Computed values

According to DFT (LDA), Na₂RbPS₄ in I-42m, No. 121 has an electron effective mass m* of 0.64 m0.

According to DFT (PBEsol), Co₂P₂SeS in P2₁, No. 4 has an electron effective mass m* of 1.87 m0.